First-principles data

1. Ta2WSiTe6 (space group Pnma): r²SCAN+rVV10 barrier to sliding 2.64 meV/Å², barrier to sliding, at the harder gap if there are two 2.64 meV/Å²
2. trigonal Al2VTe4 (space group P-3m1, no. 164): r²SCAN+rVV10 barrier to sliding 1.43 meV/Å², barrier to sliding, at the harder gap if there are two 1.43 meV/Å²
3. TaHS2 (space group R3m): r²SCAN+rVV10 barrier to sliding 1.50 meV/Å², barrier to sliding, at the harder gap if there are two 1.50 meV/Å²
4. trigonal HfSiTe (space group P-3m1, no. 164): r²SCAN+D4 barrier to sliding 1.65 meV/Å², barrier to sliding, at the harder gap if there are two 1.65 meV/Å²
5. rhombohedral MnV2F12 (space group R-3, no. 148): r²SCAN+U+rVV10 barrier to sliding 1.46 meV/Å², barrier to sliding, at the harder gap if there are two 1.46 meV/Å²
6. orthorhombic TaS2 (space group Ama2, no. 40): r²SCAN+rVV10 barrier to sliding 0.26 meV/Å², barrier to sliding, at the harder gap if there are two 0.26 meV/Å²
7. MgGaS2Cl (space group P321): r²SCAN+rVV10 barrier to sliding 0.21 meV/Å², barrier to sliding, at the harder gap if there are two 0.21 meV/Å²
8. trigonal InGaSe3 (space group P31c, no. 159): r²SCAN+rVV10 barrier to sliding 0.49 meV/Å²
9. orthorhombic NbS2 (space group Ama2, no. 40): r²SCAN+rVV10 barrier to sliding 0.27 meV/Å², barrier to sliding, at the harder gap if there are two 0.27 meV/Å²
10. monoclinic SiTe2 (space group P2_1/c, no. 14): r²SCAN+rVV10 barrier to sliding 4.89 meV/Å², barrier to sliding, at the harder gap if there are two 4.89 meV/Å²
11. rhombohedral V6MoSe14 (space group R3, no. 146): r²SCAN+D4 barrier to sliding 1.30 meV/Å²
12. Ga8Si48Te7 (space group R3m): r²SCAN+D4 barrier to sliding 1.16 meV/Å²